Calculated properties

[SevenNet-l3i5 (machine-learned potential)] Ta2O5 (Cmmm), (010) surface, 6.5 Å film: surface energy = 0.70 J/m²
[PET-MAD-S 1.6 (machine-learned potential)] Si5C3Ge2 (C2), (100) surface, 3.8 Å film (remark: doubtful: the cells may differ in a second way, such as a distortion that only some of them made, so their differences needn't come from the stated change): surface energy = 1.68 J/m²
[revPBE] monoclinic ZrO2 (P21/c), (100) facet, film thickness 15.2 Å (remark: doubtful: it includes the strain energy of another functional's geometry): surface energy = 1.34 J/m² [experiment: ZrO2 (monoclinic, P21/c): mean surface energy 3.4 J/m² (surface enthalpy, anhydrous surface, averaged over facets, calorimetry on nanoparticles)]
[GGA-PBEsol] cubic MnS2 (Fd-3m), (001) facet, film thickness 4.7 Å: surface energy = 0.53 J/m²
[LDA] rhombohedral ZnMgO2 (R-3m), (10-10) facet, film thickness 5.2 Å (remark: doubtful: it includes the strain energy of another functional's geometry): surface energy = 2.01 J/m²
[GGA-PBEsol] trigonal YAlO3 (P3m1), (11-20) facet, film thickness 9.9 Å: surface energy = -0.06 J/m²
[GGA-PBE] trigonal Cu2Au (P-3m1), (11-20) facet, film thickness 7.0 Å: surface energy = 1.07 J/m²
[PBE+D3(BJ)] rhombohedral ZnCdTe2 (R3m), (11-20) facet, film thickness 6.8 Å: surface energy = 0.46 J/m²